{"compound": "C₂H₅CuO₄P", "space_group": "P2₁/c, No. 14", "method": "r2SCAN+rVV10", "largest spin moment within a sphere [μB]": 0.71, "mean spin splitting in the top 1 eV of filled states [eV]": 0.016, "mean spin splitting in the bottom 1 eV of empty states [eV]": 0.001}
{"compound": "scandium indium phosphide (Sc₂InP)", "space_group": "R3̄m, No. 166", "method": "r²SCAN", "calculated band gap [eV]": 0.00}
{"compound": "lithium terbium yttrium selenide (Li₃TbY₂Se₆)", "space_group": "C2/m, No. 12", "method": "r²SCAN", "energy of formation [eV per atom]": -1.96}
{"compound": "rubidium potassium thallium bromide (RbKTl₂Br₄)", "space_group": "P2/m, No. 10", "method": "r2SCAN + SOC", "r2SCAN gap with the coupling [eV]": 3.40}
{"compound": "AlBS₃", "space_group": "Cmc2₁, No. 36", "method": "r2SCAN+rVV10", "energy above hull [meV/atom]": 38, "cohesive energy [eV/atom]": 4.69, "density [g/cm³]": 2.66}
{"compound": "InSnBi", "space_group": "R3m", "method": "r2SCAN+rVV10", "nearest neighbours (Sn–Bi) [Å]": 3.07, "nearest neighbours (In–Sn) [Å]": 3.14}
{"compound": "CaPt₂GeSi", "space_group": "P4/nmm, No. 129", "method": "r²SCAN", "interband ε2 (0.5 eV)": 58, "interband ε2 (0.75 eV)": 54, "interband ε2 (1 eV)": 36, "interband ε2 (1.25 eV)": 30, "interband ε2 (1.5 eV)": 22, "interband ε2 (2 eV)": 12}
{"compound": "Ag3Zr2F14", "space_group": "P-1", "method": "HSE06", "calculated band gap [eV]": 2.90}
{"compound": "ScBr4", "space_group": "C2/m", "method": "r2SCAN+rVV10", "mean Bader charge (Sc) [e]": 1.92, "mean Bader charge (Br) [e]": -0.48}
{"compound": "intermetallic La₂Al", "space_group": "P6̄2m, No. 189", "method": "r²SCAN", "nearest neighbours (La–Al) [Å]": 3.16}
{"compound": "intermetallic FeZn₈", "space_group": "I4/mmm, No. 139", "method": "r²SCAN", "states at the Fermi level per eV per atom of its element (Fe 3d)": 0.63, "states at the Fermi level per eV per atom of its element (Zn 3d)": 0.006}
{"compound": "intermetallic Ca₁₁Au₄In₉", "space_group": "Cmmm, No. 65", "method": "r²SCAN", "mean Bader basin volume (Ca) [Å³]": 15.0, "mean Bader basin volume (Au) [Å³]": 31.8, "mean Bader basin volume (In) [Å³]": 37.7}